Simulation summary

[HSE06] Ag2 Ca3 Pd2 Sr1 [No. 115] (remark: doubtful: it includes the strain energy of another functional's geometry): energy of formation = -0.48 eV/atom